| Formula | Symmetry | Method | Remark | Bulk modulus K [GPa] |
|---|---|---|---|---|
| FrRuCl6 | R-3 | r²SCAN | not the ground state | 11 |
| MgCaTe2 | P4/mmm | HISS | - | 45 |
| IrPd2Al4 | Cmmm | GGA-PBEsol | - | 163 |
| BeZn4Se5 | I-4 | GGA-PBEsol | - | 68 |